Formula; Symmetry; Case; Method; Result
NbCo2Al3; #123; substitutional zinc on the aluminum site (8-fold site), 1 out of 12; PBEsol; density of states within about 0.4 eV of the Fermi level 0.501 states/eV per atom
Y2ZrPd9; #123; -; HSE12s; density of states within about 0.4 eV of the Fermi level 0.201 states/eV per atom
Rh5CuAl4; #123; -; r2SCAN+SOC; density of states within about 0.4 eV of the Fermi level 0.356 states/eV per atom
Sm3YRh4; Im-3m; -; LDA; "density of states within about 0.4 eV of the Fermi level 3.399 states/eV per atom; spin polarisation near the Fermi level 85.08 %; largest spin moment on one atom 5.425 μB"
MgNi2IrO6; #146; -; PBEsol; "density of states within about 0.4 eV of the Fermi level 0.561 states/eV per atom; spin polarisation near the Fermi level 21.27 %; largest spin moment on one atom 0.671 μB"
RuFeSi; #63; substitutional cobalt on the iron site, with 25% cobalt; AM05; "density of states within about 0.4 eV of the Fermi level 0.928 states/eV per atom; spin polarisation near the Fermi level -22.49 %; net spin moment of the cell 7.492 μB; largest spin moment on one atom 1.918 μB"
D019 Ti3In; #194; substitutional copper on the indium site, with 16.7% copper; HSE12s; density of states within about 0.4 eV of the Fermi level 0.865 states/eV per atom
ordered Ta0.875Nb0.125C; #10; -; HSE12s; density of states within about 0.4 eV of the Fermi level 0.265 states/eV per atom